| formula | symmetry | case | theory | electron affinity [eV] |
|---|---|---|---|---|
| ZrTiTe3 | P21/m | (010) surface, 5.7 Å film | HSE06 | 4.58 |